Computed values

Task: estimate the B3LYP-D4/C-PCM with 12 explicit outer waters result for CHN₄⁻(aq) (singlet; ligand, in any protonation state: tetrazolate).
Answer: mean number of hydrogen bonds donated to the outer waters 0.0 and mean number of hydrogen bonds accepted from the outer waters 4.7

Q: What does B3LYP-D4/C-PCM with 12 explicit outer waters give for C₅H₈O₂ in water (singlet, protonated at C; ligand, in any protonation state: acetylacetonate)?
A: The mean number of hydrogen bonds donated to the outer waters is 0.0 and the mean number of hydrogen bonds accepted from the outer waters is 3.7.

Q: What does B3LYP-D4/C-PCM with 12 explicit outer waters give for H₃NSO₃ in water (singlet, protonated at amide N; ligand, in any protonation state: sulfamate)?
A: The mean number of hydrogen bonds donated to the outer waters is 3 and the mean number of hydrogen bonds accepted from the outer waters is 4.

Task: estimate the B3LYP-D4/C-PCM with 12 explicit outer waters result for aqueous CH6N⁺ (singlet; ligand, in any protonation state: methylamine).
Answer: mean number of hydrogen bonds donated to the outer waters 3 and mean number of hydrogen bonds accepted from the outer waters 0.0

Task: estimate the B3LYP-D4/C-PCM with 12 explicit outer waters result for C₆H₅N₃ in water (singlet, protonated at ring N; ligand, in any protonation state: benzotriazole).
Answer: mean number of hydrogen bonds donated to the outer waters 1 and mean number of hydrogen bonds accepted from the outer waters 2

Q: What does B3LYP-D4/C-PCM with 12 explicit outer waters give for C₁₀H₈N₂ in water (singlet; ligand, in any protonation state: 2,2′-bipyridine)?
A: The mean number of hydrogen bonds donated to the outer waters is 0.0 and the mean number of hydrogen bonds accepted from the outer waters is 2.

Q: What does B3LYP-D4/C-PCM with 12 explicit outer waters give for C₂H₂N₃⁻(aq) (singlet; ligand, in any protonation state: 1,2,4-triazole)?
A: The mean number of hydrogen bonds donated to the outer waters is 0.0 and the mean number of hydrogen bonds accepted from the outer waters is 5.